Simulation summary

| Crystal | Space group | Method | Remark | Result |
|---|---|---|---|---|
| Pt1 Se1 Sr2 | P4/mmm | TASK | doubtful | hole mass (harmonic mean over directions) 0.580 m_e |
| F6 K1 La1 Pb1 | P3 | r2SCAN | - | lowest optical phonon at the zone centre (negative if imaginary) 16.19 cm⁻¹; mean electronic relative permittivity 2.738; long-wavelength refractive index (mean over directions) 1.655; birefringence (extraordinary less ordinary index) 0.034 |